Ca9Ge3O2 (P-3m1) by HSE06 hybrid DFT → calculated band gap 0.69 eV
monazite-type strontium selenate (010) by r2SCAN+rVV10 → surface energy 0.51 J/m2
wurtsalt ZnZrN2 (P3m1) by r2SCANh, of the electrons alone, at long wavelengths → birefringence 0.274, refractive index 2.716
CsNa₂P (001) (Pmmn) by r2SCAN meta-GGA → surface energy 0.31 J/m2